First-principles data

Task: estimate the PET-OMAD-S (machine-learned potential) result for Cd3ZnTe4 in C2/m.
Answer: enthalpy of formation -0.23 eV/atom

Task: estimate the SevenNet-0 (machine-learned potential) result for AlCr in #227.
Answer: enthalpy of formation -0.09 eV/atom